HSE06 predicts that D022 Al3Nb (-0.5% strain applied along the [100] axis) (remark: without LO-TO splitting) has a highest phonon wavenumber at q = 0 (without LO–TO splitting) of 367 cm-1. rVV10 gives 2H-Te2V (in the unit cell of MoTe2) a magnetization M of 0.33 μ_B/atom. SevenNet-l3i5 (machine-learned potential) predicts that KCuO in Cmcm (remark: without LO-TO splitting) has a highest phonon wavenumber at q = 0 (without LO–TO splitting) of 607 cm-1. PBEsol predicts that Ni2RhZn3 in No. 123 (remark: without LO-TO splitting) has a highest phonon wavenumber at q = 0 (without LO–TO splitting) of 246 cm-1. PET-OMat-S (machine-learned potential) gives KLiSe2Zn in No. 119 an E_form of -1.08 eV/atom. r2SCAN+SOC predicts that Ag3Se2Te4Tl3 in No. 12 has a theoretical energy band gap of 0.00 eV. HSE06 gives PtS5SeSn2 in No. 8 (remark: doubtful: it includes the strain energy of another functional's geometry) an energy of mixing ΔE_mix (reference states: Sn2PtSe6 and Sn2PtS6, both in space group P-31m) of 2.675 meV per atom. r2SCAN+SOC predicts that SrMgIrGa in R3m has a density of states within about 0.2 eV of the Fermi energy of 0.547 states/eV per atom. r2SCAN+rVV10 gives Y4As3S in Cmmm (remark: doubtful: it includes the strain energy of another functional's geometry) an E_form of -2.01 eV/atom. MACE-MPA-0 (machine-learned potential) predicts that CuHfP2 in P4/nmm has an E_form of -0.74 eV/atom. r2SCAN+D3(BJ)+SOC gives BaCa4Cd in No. 123 ((001)-plane biaxial strain: +3%) a density of states within about 0.2 eV of the Fermi energy of 0.946 states/eV per atom and an average in-plane stress (tensile positive) of 0.704 GPa. PBEsol predicts that Pd3Si2 in No. 166 (remark: without LO-TO splitting) has a highest phonon wavenumber at q = 0 (without LO–TO splitting) of 390 cm-1. LDA gives Hf2N2TiZr in No. 38 a theoretical energy band gap of 0.00 eV. HSE06 gives AlCuGaTa in No. 47 (remark: without LO-TO splitting) a highest phonon wavenumber at q = 0 (without LO–TO splitting) of 351 cm-1. rev-vdW-DF2 predicts that Cd3Mg2Se3Te2 in No. 160 has a theoretical energy band gap of 0.29 eV. HSE06+BSE predicts that AgAsO4Zn in No. 82 ((001)-plane biaxial strain: -0.75%) has a ground-state direct-exciton binding energy of 0.610 eV, a lowest bright exciton energy of 2.674 eV and a n(589 nm) with excitonic effects of 1.946. r2SCAN gives Ni2CuIn3 in Cmmm a theoretical energy band gap of 0.00 eV. HSE06 gives FeOSe2Y in No. 12 (remark: doubtful: the cell isn't fully relaxed) a density of states within about 0.4 eV of the Fermi energy of 0.152 states/eV per atom, a spin polarization P close to the Fermi level of 68.84 % and a largest on-site spin moment of 3.380 Bohr magnetons. r2SCAN gives CdTe4Zn3 in No. 115 ((001)-plane biaxial strain: -0.8%) a lattice constant a of 4.355 angstrom, a unit-cell parameter c of 12.63 angstrom, a mass density of 5.679 g cm⁻³, a nearest-neighbor distance averaged over all atoms of 2.670 angstrom, a shortest Cd–neighbor distance in the first coordination shell of 2.809 angstrom and a maximum first-shell Cd–neighbour separation r_max of 2.809 angstrom. r2SCAN predicts that AsNSi in No. 198 has an E_form of 0.15 eV/atom. PET-OMat-S (machine-learned potential) gives LaSe6Sr2Ta in No. 148 an average volume per atom of 30.5 Å3/atom. HSE06+D3 gives BrIIn2Se2 in No. 8 (remark: without LO-TO splitting) a highest phonon wavenumber at q = 0 (without LO–TO splitting) of 253 cm-1. PBEsol predicts that AlCuGaZr in No. 47 has a density of states within about 0.2 eV of the Fermi energy of 0.368 states/eV per atom, a Fermi velocity averaged over the Fermi surface of 5.690 10⁵ m/s, an isotropic shear modulus μ (Hill approximation) of 75.01 GPa, a VRH Young's modulus of 186.9 GPa, a ν (Hill average) of 0.246 and a longitudinal sound velocity vl (polycrystalline) of 5.804 km/s. PBEsol gives α-ThSi2-type LaGe2 in I41/amd (+1% uniaxial strain along [001]) an average volume per atom of 23.3 Å3/atom. PBEsol gives Co3CrTa2 in No. 166 an elastic tensor component C33 of 489.2 GPa, an elastic tensor component C44 of 113.2 GPa, a maximum phonon frequency at Γ (simulation cell) of 357.2 cm-1, a ν (Hill average) of 0.285, a longitudinal sound velocity vl (polycrystalline) of 5.894 km/s and a transverse wave speed cT in a polycrystalline solid of 3.232 km/s. BEEF-vdW predicts that Al4As2NSb in No. 82 (in the unit cell of Ga4NAs2Sb) has a lowest zone-center optical phonon frequency (negative if imaginary) of 107.1 cm-1. MS-B86bl predicts that WC-type NTa (biaxially strained by +1.5% in the (10-10) plane, cell otherwise fixed) has a density of states within about 0.2 eV of the Fermi energy of 0.030 states/eV per atom, an E_strain of 12.86 meV per atom and an average in-plane stress (tensile positive) of 12.47 GPa. PBEsol+D3(BJ) gives wurtzite MgSe (biaxially strained by +2% in the (0001) plane, cell otherwise fixed) (remark: without LO-TO splitting) a highest phonon wavenumber at q = 0 (without LO–TO splitting) of 283 cm-1. CHGNet 0.3.0 (machine-learned potential) predicts that CSbTi2 in No. 194 (remark: without LO-TO splitting) has a highest phonon wavenumber at q = 0 (without LO–TO splitting) of 504 cm-1. HSE06 gives antiferroelectric CKN an E_form of -0.32 eV/atom. In the lab, CKN (Fm-3m) shows a formation enthalpy of -28.1 kcal/mol, or -0.406 eV/atom (298 K). rMS-RPBEl gives AlGaN2 in No. 123 (biaxially strained by +2% in the (100) plane, cell otherwise fixed) an E_strain of 10.90 meV per atom and an average in-plane stress (tensile positive) of 11.62 GPa. HSE06 predicts that Ga2STe2 in No. 109 (in the unit cell of In2STe2) has a nearest-neighbor distance averaged over all atoms of 2.454 angstrom and an average first-shell bond length around the Ga site of 2.289 angstrom.